According to transition-state theory on PBEsol, a single Ir adatom at a close-packed step of V(110) (remark: the same calculation in r2SCAN+rVV10 missed its lab check on barriers) has a single-path rate of terrace migration by hopping at 25 °C of 56000 s⁻¹, a single-path rate of terrace migration by hopping at 100 °C of 1.7e+06 s⁻¹, a single-path rate of terrace migration by hopping at 250 °C of 8.5e+07 s⁻¹ and a single-path rate of terrace migration by hopping at 400 °C of 7.4e+08 s⁻¹.

According to transition-state theory on PBEsol, a single Cr adatom at a close-packed step of Rh(100) (remark: the same calculation in r2SCAN+rVV10 missed its lab check on barriers; functionals disagree on its spin) has a single-path rate of terrace migration by hopping at 25 °C of 0.024 s⁻¹, a single-path rate of terrace migration by hopping at 100 °C of 18 s⁻¹, a single-path rate of terrace migration by hopping at 250 °C of 34000 s⁻¹ and a single-path rate of terrace migration by hopping at 400 °C of 2.2e+06 s⁻¹.

According to transition-state theory on r2SCAN+rVV10, a lone Ru adatom at a square-microfaceted A step on Os(0001) (remark: this method missed its lab check on barriers) has a single-path rate of terrace migration by hopping at 25 °C of 2800 s⁻¹, a single-path rate of terrace migration by hopping at 100 °C of 190000 s⁻¹, a single-path rate of terrace migration by hopping at 250 °C of 2.4e+07 s⁻¹ and a single-path rate of terrace migration by hopping at 400 °C of 3.5e+08 s⁻¹.

At the transition-state theory on r2SCAN+rVV10 with PBEsol's prefactor level, a lone Ir adatom at a square-microfaceted A step on Hf(0001) (remark: this method missed its lab check on barriers; the slab's magnetism may be an artefact) shows a single-path rate of terrace migration by hopping at 25 °C of 620000 s⁻¹, a single-path rate of terrace migration by hopping at 100 °C of 1.3e+07 s⁻¹, a single-path rate of terrace migration by hopping at 250 °C of 4.5e+08 s⁻¹ and a single-path rate of terrace migration by hopping at 400 °C of 3.1e+09 s⁻¹.